We ran HSE06 on K3Ta(O2)4 (potassium tetraperoxotantalate) (I-42m, no. 121) and found that its computed Eg is 5.51 eV.

When Mo3Sb (Pm-3n, no. 223) is calculated with GGA-PBE, the calculated density is 10.17 g/cc, the energy relative to the most stable decomposition products is 118 meV/atom, the E_coh per atom is 5.29 eV atom⁻¹ and the D(EF) is 0.65 per eV per atom.

We ran GGA-PBEsol on Hf3SbTe3 (P63/m, no. 176) and found that its spin polarization of the current (negative for minority spin) is 0.0 % and its anisotropy ratio of the plasma frequency (max/min) is 1.53.

When Li2RhH3 (Immm) is calculated with PBEsol with the coupling to phonons, the electronic specific heat coefficient γ is 2.58 mJ/(mol K²).

When NaZr2N3 (Immm, no. 71) is calculated with DD-RSH-CAM with spin-orbit coupling, the computed Eg is 1.86 eV.

We ran r²SCAN on Li4ZnAl3 (R3m, no. 160) and found that its net magnetization is 0.00 μB/atom.

When Ta2B3Se (P-3m1, no. 164) is calculated with r²SCAN, the spin polarization of the current (negative for minority spin) is 0.0 %, the lowest Drude plasma frequency in any crystal direction is 1.21 eV, the highest Drude plasma frequency along any direction is 4.68 eV, the product of bulk resistivity and electron mean free path is 17.4 10⁻¹⁶ Ω m², the best-axis resistivity scaling figure of merit ρ0 × λ is 12.2 10⁻¹⁶ Ω m² and the product of bulk resistivity and mean free path along the least favourable axis is 115.9 10⁻¹⁶ Ω m².

We ran r²SCAN, for the best-conducting or the mean polarisation on Li2PdGa (F-43m, no. 216) (remark: above a zero of ε1 at 4.36 eV that is too damped to count) and found that its energy ħω_pl of the lowest plasma resonance (highest-conductivity or mean polarisation) is 7.46 eV.

We ran r²SCAN with spin-orbit coupling on ZnGaSnP3 (Cm, no. 8) and found that its spin splitting at the top of the valence band with the r2SCAN meta-GGA is 0.000 meV, its Rashba parameter at the VBM (r2SCAN) is 0.06 eV Å, its fraction of the valence-band-edge spin texture along a single axis (r2SCAN) is 93 %, its overall single-axis fraction of the VBM spin texture (r2SCAN) is 92 % and its r²SCAN spin-splitting energy ΔE at the CBM is 2 meV.

When La2CoAlO6 (R-3, no. 148) (ISPIN = 1) is calculated with r²SCAN+U, the heat of formation is -3.13 eV atom⁻¹.

We ran r²SCAN on K2Cd(TeO3)2 (R-3m, no. 166) and found that its calculated density is 4.57 g/cc and its E_coh per atom is 3.65 eV atom⁻¹.

We ran r²SCAN on NaAuO2 (Cmcm) and found that its heat of formation is -0.85 eV atom⁻¹.

We ran r²SCAN on Nb3AuB4 (Pmmm) and found that its net magnetization is 0.00 μB/atom.

When In3Se2Cl5 (R3, no. 146) is calculated with r²SCAN+rVV10, the heat of formation is -1.19 eV atom⁻¹.

We ran r²SCAN+rVV10 on Pt3ZnAl5 (I-4m2, no. 119) and found that its calculated density is 8.52 g/cc, its energy relative to the most stable decomposition products is 62 meV/atom, its E_coh per atom is 5.14 eV atom⁻¹ and its D(EF) is 0.38 per eV per atom.

We ran r²SCAN+rVV10 on BiB3S6 (R3, no. 146) and found that its heat of formation is -0.43 eV atom⁻¹.